Task: estimate the CCSD(T)//ωB97X-D3(BJ) result for the gas-phase ion-pair formation e⁻ + CHBrI2 → CHBrI⁺ + I⁻ + e⁻ (remark: not checked against measurements).
Answer: minimum energy thermochemically required for the reaction at 0 K 6.84 eV

Q: What does rev-vdW-DF2 give for the reaction AlH3F* → AlH2F* + H* on Al-terminated γ-TiAl(110)?
A: The breaking Al-H bond distance at the TS is 2.36 Å, the absolute value of the transition-state imaginary frequency, frozen slab is 347 cm^-1, the Bader charge on the adsorbate in the transition state (net) is -1.73 e and the ΔZPE‡ (forward) is -0.08 eV.

Task: estimate the LAK on r2SCAN geometries result for an H atom (of a hydroxyl; nearest O at 0.995 and 1.74 Å; its O has In at 2.20 Å (which has 6 O), In at 2.23 Å (6 O), In at 2.29 Å (6 O)) at interstitial H (charge +1; as a hydroxyl; nearest metals In at 2.6 Å, In at 2.7 Å, In at 2.7 Å, In at 2.8 Å and In at 3.0 Å) in amorphous In-Zn-O with In:Zn = 5:1 (remark: such values missed their lab check, which had only other elements; a learned potential made the glass).
Answer: C_Q(²H) 0.203 MHz and electric-field-gradient (EFG) asymmetry η 0.05

Task: estimate the LAK on r2SCAN geometries result for an O atom (neighbours Zn at 1.93 Å (which has 3 O), Zn at 2.04 Å (4 O), Zn at 2.07 Å (4 O), Zn at 2.11 Å (4 O); 2.14 Å from the defect) at an O vacancy (charge +1; the missing O was bonded to 4 Zn; nearest metals Zn at 1.8 Å, Zn at 2.2 Å, Zn at 2.2 Å, Zn at 2.5 Å and Zn at 3.3 Å) in amorphous Ga-Zn-O with Ga:Zn = 1:2 (remark: not checked against measurements; a learned potential made the glass; it may ionize in a larger cell; this form is never the stable one in HSE06).
Answer: ¹⁷O Fermi contact term -91.0 MHz, principal value of A(¹⁷O) with the smallest magnitude -82.0 MHz, ¹⁷O hyperfine principal value (intermediate in magnitude) -82.0 MHz and largest-magnitude principal component of the oxygen-17 hyperfine interaction -109 MHz

Task: estimate the r2SCAN + T-matrix result for Al-site Ge (Ge_Al) in wurtzite aluminum nitride (space group P63mc) (charge state -1) (remark: not checked against measurements; the defect's scattering is probably a little low; a weak resonance can come from the cell's size).
Answer: frequency of resonant phonon scattering 2.8 THz

Q: What does PW6B95-D3(BJ)//ωB97X-D3(BJ) give for the gas-phase silylation Cu(acac)2 + Si2H6 → Cu(SiH3)(acac) + SiH3OC(CH3)(CHC(CH3)(O)) (acac: acetylacetonate) (remark: not checked against measurements)?
A: The enthalpy of reaction at 298 K is 81.6 kJ mol⁻¹.

Task: estimate the ωB97X-D3(BJ) result for the homogeneous gas reaction WO2Cl2 + SiF2 → WO2(SiClF2)Cl (bond insertion) (remark: a species has a lower, rearranged form).
Answer: ΔS of reaction at 1 bar and 298 K -153.8 J/(mol K) and ΔZPE of reaction 6.7 kJ mol⁻¹

Task: estimate the r²SCAN result for a B–O defect pair (B_C–O_i) in 4H-silicon carbide (4H polytype, charge state +1, point group Cs).
Answer: B–O bond length at the defect 1.382 Å and total magnetic moment (spin contribution) 0 μ_B

Task: estimate the transition-state theory on rev-vdW-DF2//r2SCAN+rVV10 result for the reaction [C4H9S]* + Ru(tmm)(CO)3 → [C4H9S]Ru(tmm)(CO)2* + CO (Ru(tmm)(CO)3 = tricarbonyl(trimethylenemethane)ruthenium) at a full inhibitor layer of butanethiol (bound by BuSH + OH* → C4H9S* + H2O; 3.0 per nm²) on hydroxylated (-111) surface of monoclinic ZrO2, with 4.5 bridging OH groups per nm² (1.33 nm² supercell, gas pressure 10 Pa) (remark: not checked against measurements; an unconfirmed saddle; with estimated vibrations).
Answer: Arrhenius activation energy E_a with the adsorbed state as initial state, T = 250 °C 1.69 eV, log10 of the first-order rate constant for reaction of the adsorbed species, in s⁻¹, at 250 °C -3.3, decadic logarithm of the reverse reaction rate constant, k in s⁻¹, at 250 °C 7.1 and log10 of the reaction probability per surface collision at 250 °C -15.9

Q: What does LAK + Landauer transport give for C at the asymmetric 35.4° grain boundary (1 -4 1)/(-11 -4 5) (Σ27) in fcc Cu (most stable arrangement found, 4.92 solute atoms per nm²) (remark: the same calculation in r2SCAN missed its lab check on pure metals' clean boundaries; a lower structure may exist)?
A: The solute-induced increase in specific grain boundary resistance is 0.445 fΩ m², the AR is 0.616 fΩ m², the average probability of electron reflection is 41.0 % and the Landauer conductance per unit area is 0.6656 ×10¹⁵ S/m².

Task: estimate the r2SCAN+rVV10//rev-vdW-DF2 result for the surface reaction SiH3N(CH3)2(a) → SiH2N(CH3)2(a) + H(a) on the Si termination of CoSi2(111) in the presence of 16.1 preadsorbed Si atoms per nm² (slab cell with a surface area of 1.12 nm²) (remark: the same calculation in rev-vdW-DF2 missed its lab check on clean surfaces' barriers).
Answer: E_a from the adsorbed reactant 0.44 eV and apparent activation energy relative to the gas-phase reactant -0.56 eV

Task: estimate the PBEsol on r2SCAN geometries result for indium on a hafnium site at an I2-type (0001) stacking fault in hafnium (Hf) (space group P63/mmc) (remark: not checked against measurements).
Answer: segregation energy at the site closest to the fault plane (negative = bound) -0.382 eV

Q: What does optB88-vdW//rev-vdW-DF2 give for the reaction 3 Rh(acac)3(g) + 4 SiH4(g) → Rh3Si4(s) + 9 CH3CCH(g) + 9 CH2CO(g) + 7/2 H2(g) + 9 H2O(g) (acac: acetylacetonate) (remark: this method missed its lab check, putting depositions too far uphill)?
A: The reaction energy (electronic) is 23.52 eV, the free energy of reaction, ΔG_r, at 200 °C and a partial pressure of 1 bar for each gas is 3.20 eV, the free energy of reaction, ΔG_r, at 300 °C and a partial pressure of 1 bar for each gas is -0.69 eV and the free energy of reaction, ΔG_r, at 400 °C and a partial pressure of 1 bar for each gas is -4.56 eV.

Q: What does transition-state theory on optB88-vdW//r2SCAN+rVV10 give for the reaction [C4H9S]* + TaCl5 → Cl* + [C4H9S]TaCl4 at a full inhibitor layer of butanethiol (bound by BuSH → C4H9S* + ½ H2; 5.9 per nm²) on clean (110) facet of Mo (1.54 nm² supercell, gas pressure 10 Pa) (remark: not checked against measurements; an inhibitor lifts off the surface, over an unknown barrier; from a constrained structure, not a true saddle; includes a rearrangement of the surface; the top may be a constrained point on the way into the layer; with estimated vibrations)?
A: The Arrhenius activation energy E_a with the adsorbed state as initial state, T = 400 °C is 2.11 eV, the log10 of the first-order rate constant for reaction of the adsorbed species, in s⁻¹, at 400 °C is -3.2 and the log10 of the reaction probability per surface collision at 400 °C is -15.2.

Q: What does DD-PBE0 give for vacant O site in amorphous In–Zn oxide (In:Zn = 1:5) (Δμ = 0 relative to ½O2, E_F = CBM, sample 3 with 150 atoms) (remark: a learned potential made the glass; not checked against measurements)?
A: The minimum formation energy among the sites for charge 0 is 2.67 eV.

Q: What does LAK on r2SCAN geometries give for an O atom (bonded to 3 Ga at 1.82 to 2.00 Å) in amorphous Ga2O3 (a-Ga2O3) (quenched, defect-free, sample ID 4) (remark: such values missed their lab check; a learned potential made the glass)?
A: The C_Q(¹⁷O) is 3.69 MHz.

Task: estimate the r2SCAN+rVV10 result for a 5-atom Pt cluster on bare cubic TaN(100), distorted (lowest form found, unreacted with the surface) (remark: this method missed its lab check; the slab's magnetism may be an artefact; a soft, vacancy-free slab, unlike the real crystal).
Answer: energy per atom above the bulk-metal reference 0.39 eV and average binding energy per atom of the supported cluster, free-atom reference (positive = bound) 5.72 eV

Q: What does DFT-LDA give for zinc blende Al0.67Sc0.33N with Si on 12.5% of the cation sites and compensating vacancies on 4.17% of the cation sites (stress-free, one quasi-random Al24Sc16Si6N48 cell) (remark: not checked against measurements)?
A: The energy referenced to the wurtzite polymorph is 101.4 meV per formula unit.

Q: What does r²SCAN give for F interstitial defect in amorphous InGaZnO4 (fluoride site at q = -1, bond lengths F–Zn 2.16 Å and F–In 2.24 Å, E_F at the CBM, referenced to ½F2) (remark: a learned potential made the glass; not checked against measurements; one site in one model)?
A: The defect formation energy E^f[X^q] for q = -1 is -3.19 eV.

Q: What does ωB97M-V//r2SCAN+rVV10 give for the reaction H* → H(g) (desorption of a radical) at a surface C atom on H-covered diamond(001)-2×1 (in-plane supercell area 1.01 nm²) (remark: not checked against measurements)?
A: The desorption reaction energy is 4.84 eV.

Q: What does LAK on r2SCAN geometries give for a Zn atom (neighbours O at 2.06, 2.07, 2.10 and 2.22 Å; H at 1.72 Å; nearest metal Zn at 3.02 Å; 1.72 Å from the defect) at interstitial H (charge -1; as H on metal; nearest metals Zn at 1.7 Å, In at 2.0 Å, In at 3.0 Å, Zn at 3.1 Å and In at 3.5 Å) in amorphous In-Ga-Zn oxide (In:Ga:Zn = 5:1:3) (remark: such values missed their lab check; a learned potential made the glass; usually not the lowest form at this charge; the sign means little, as η is near 1)?
A: The ⁶⁷Zn quadrupole coupling C_Q (eQV_zz/h) is 16.0 MHz and the electric-field-gradient (EFG) asymmetry η is 0.98.

Task: estimate the transition-state theory on r2SCAN+rVV10 result for the ligand transfer F* + BBr3 → Br* + BFBr2, which hands Br to a top Al atom (originally bonded to 5 F) on α-AlF3(01-12) at its fivefold-coordinated site (1.92 nm² slab cell) (remark: this method missed its lab check on barriers; a lower path may exist; the products lie above the transition state).
Answer: log10 of the rate of passing over the activation barrier in s⁻¹ per available site, gas reactant at 1 Torr, 350 °C 4.4, log10(k/s⁻¹) from the adsorbed state at 150 °C 6.3, log10(k/s⁻¹) from the adsorbed state at 250 °C 7.6 and log10(k/s⁻¹) from the adsorbed state at 350 °C 8.5

Q: What does optB88-vdW//r2SCAN+rVV10 give for the reaction O-H* + RuCpEt(CO)2 → O-RuEt(CO)2* + CpH (RuCpEt(CO)2 = dicarbonyl(cyclopentadienyl)(ethyl)ruthenium) on β-Si3N4(0001) with mixed OH/NH termination (6.0 and 6.0 groups per nm², respectively) (in-plane cell area 1.50 nm²) (remark: r2SCAN+rVV10 missed its lab check on barriers; the slab has a lower form)?
A: The E_a from the adsorbed state is 1.55 eV and the transition-state energy relative to the separated reactants is 0.73 eV.

Q: What does LAK on r2SCAN geometries give for an O atom (bonded to 2 Ga and 1 Zn; 1.76 Å from the defect) at interstitial H (charge -1; as a hydroxyl; nearest metals Zn at 2.5 Å, Zn at 2.5 Å, Zn at 2.6 Å, Zn at 2.8 Å and Zn at 3.0 Å) in amorphous In-Ga-Zn oxide (In:Ga:Zn = 1:3:6) (remark: such values missed their lab check; a learned potential made the glass; it may ionize in a larger cell; metals trap two of the electrons, and in HSE06 such forms are almost never as stable as charge +1)?
A: The C_Q(¹⁷O) is 3.27 MHz.

Task: estimate the r2SCAN+rVV10//rev-vdW-DF2 result for PF2* on Rh(111) (remark: the same calculation in rev-vdW-DF2 missed its lab check; the slab's lower magnetic state isn't used).
Answer: formation energy (gas-phase references: HF, PH3, H2) -3.27 eV

Q: What does r2SCAN+rVV10 give for a surface Ru atom (bonded to H, 6 Al and 4 Ru, and to C of the adsorbate; 0.1 Å above the adsorbate-free surface's top heavy atom; one of 2 alike) beside intact adsorbed (2,4-dimethylpentadienyl)(ethylcyclopentadienyl)ruthenium on clean RuAl(110) (at a coverage of 1.00/nm²) (remark: partly dissociated, with a bond stretched by over 18%)?
A: The Ru-H bond distance is 1.83 Å, the minimum Ru–Al bond length is 2.53 Å, the maximum bond distance r_max(Ru–Al) is 2.67 Å, the minimum Ru–Ru bond length is 2.89 Å, the longest Ru–Ru bond length is 3.10 Å and the surface–adsorbate Ru–C bond length is 2.39 Å.

Task: estimate the HSE06 ΔSCF on r2SCAN geometries result for a C interstitial defect (C_i) in diamond-cubic germanium (at the measured lattice, charge 0, atom: Ge with 4 Ge at 2.47 to 2.56 Å, 3.9 Å from the defect) (remark: such values missed their lab check; the ground state's spin is unsure; one k-point can split like atoms by about 0.3 eV).
Answer: ΔE_B(Ge 2p) relative to the perfect crystal 0.04 eV

Task: estimate the PBE0-D3(BJ)//ωB97X-D3(BJ) result for the gas-phase dissociative ionization e⁻ + Nb(NtBu)(OH)3 → Nb(NtBu)(OH)2⁺ + OH + 2 e⁻ (remark: not checked against measurements).
Answer: minimum energy thermochemically required for the reaction at 0 K 11.64 eV

Q: What does HSE give for tetragonal (P42/nmc) ZrO2 with Si on 6.25% of the cation sites (stress-free, one quasi-random Zr30Si2O64 cell) (remark: not checked against measurements; the tetragonal cell is distorted, and is tetragonal only on average)?
A: The average ion-clamped dielectric constant ε_∞ is 4.63.

Task: estimate the HSE result for missing O atom near the interface of amorphous Al2O3 with amorphous InGaZnO4 (d = 1.6 Å from interface 2 into a-InGaZnO4, first shell 2 In / 2 Zn) (remark: one site in one model; this method missed its lab check).
Answer: isotropic part of the 67Zn hyperfine tensor at the atom with the largest spin, charge state +1 588.1 MHz

Q: What does scalar-relativistic MP2 give for a single gas-phase pair of neutral Si and Ba atoms (lowest-energy state found, with respect to the isolated atoms) (remark: not checked against measurements)?
A: The interaction energy ΔE_int at 1.2 Å is 75.60 eV, the interaction energy ΔE_int at 1.3 Å is 51.86 eV, the interaction energy ΔE_int at 1.4 Å is 35.06 eV, the interaction energy ΔE_int at 1.5 Å is 23.40 eV, the interaction energy ΔE_int at 1.6 Å is 15.42 eV and the interaction energy ΔE_int at 1.8 Å is 6.313 eV.

Task: estimate the PBEsol ΔSCF on r2SCAN+rVV10 geometries result for a surface Si atom (bonded to 4 Ni and Si, and to Si of the adsorbate; 0.1 Å above the adsorbate-free surface's top heavy atom) beside reacted trisilylamine (split into H7NSi3 (on Ni and Si), H (on Si) and H (on Ni)) on clean (010) face of orthorhombic NiSi (Pnma, shortest axis b) (at a coverage of 0.89/nm²) (remark: its lab check passed, but had no case like this; the thin slab distorts; the surface is metastable, as it has a lower form; other products may be lower).
Answer: Fermi-referenced Si 2p3/2 XPS binding energy calibrated to a single measured peak 99.32 eV and silicon 2p3/2 core-electron binding energy shift (ΔCEBE) from the same level in the substrate -0.44 eV